DFT results

crystal; symmetry; system; functional; result
In2GaAlO6; R3; -; MACE-MPA-0 (machine-learned potential); formation energy -2.11 eV per atom
2H-CuAlO2; P63/mmc; -2.4% biaxial strain in the (0001) plane; PET-OMat-S (machine-learned potential); "strain energy E_s 13.13 meV/atom; avg. in-plane stress (+ = tension) -9.134 GPa"